Computed values

When the Au impurity on the (0001) surface of Ru (space group P63/mmc) (Au adsorbed at a terrace fcc site, unreconstructed stepped (01-19) surface with the A step (close-packed, square microfacet), 10.5 Å mean terrace width, A/B steps alternating, 1 Au every 8.1 Å along the step direction) is calculated with PBEsol (remark: converged only to about 0.04 eV), the change in the work function from the clean surface's is -0.11 eV.
When the solute Al on the (111) surface of Cu (space group Fm-3m) (unreconstructed, with the B step (close-packed, with a triangular microfacet), on the vicinal (332) surface with terraces 11.7 Å wide, one Al per 7.6 Å of step, with Al attached to the step as an adatom) is calculated with PBEsol (remark: converged only to about 0.04 eV), the change in the work function from the clean surface's is 0.00 eV.
When atomic sulfur adsorbed on the (111) surface of Pt (space group Fm-3m) (stepped (557) surface, no reconstruction, close-packed A steps separated by 13.6 Å terraces, S adsorbed every 8.3 Å along the step in a threefold fcc site formed by 1 edge and 2 terrace Pt atoms) is calculated with PBEsol (remark: converged only to about 0.04 eV), the change in the work function from the clean surface's is -0.13 eV.
When the solute Si on the (110) surface of Mo (space group Im-3m) (unreconstructed, with the step along [1-11], on the vicinal (5 4 -1) surface with terraces 11.5 Å wide, one Si per 8.1 Å of step, with Si in place of a top-layer Mo atom in the terrace's middle) is calculated with PBEsol (remark: converged only to about 0.04 eV), the change in the work function from the clean surface's is -0.03 eV.
When the In impurity on the (111) surface of Pd (space group Fm-3m) (substitutional In on a first-layer Pd site at the base of the {100}-microfaceted (A) step of unreconstructed (557), terrace width 13.4 Å, In spacing 8.2 Å along the step) is calculated with PBEsol (remark: converged only to about 0.04 eV), the change in the work function from the clean surface's is -0.01 eV.
When the Au impurity on the (111) surface of Ni (space group Fm-3m) (Au_ad attached to the A step, unreconstructed (557) vicinal with 12.0 Å wide terraces, step coverage 1 Au per 7.3 Å) is calculated with PBEsol (remark: converged only to about 0.04 eV), the change in the work function from the clean surface's is -0.02 eV.
We ran PBEsol on the Ni impurity on the (111) surface of Rh (space group Fm-3m) (unreconstructed stepped (332) surface, 12.3 Å wide terraces, close-packed B steps with triangular microfacets, one first-layer Rh at the step bottom replaced by Ni every 8.0 Å along the step) (remark: converged only to about 0.04 eV) and found that its change in the work function from the clean surface's is 0.10 eV.
We ran PBEsol on adsorbed atomic Cl on the (111) surface of Ag (space group Fm-3m) (unreconstructed, with the B step (close-packed, with a triangular microfacet), on the vicinal (332) surface with terraces 13.2 Å wide, one Cl per 8.6 Å of step, with Cl at the step, in an hcp hollow, bonded to 1 Ag of the step's edge and 2 Ag of the terrace) (remark: converged only to about 0.04 eV) and found that its change in the work function from the clean surface's is 0.30 eV.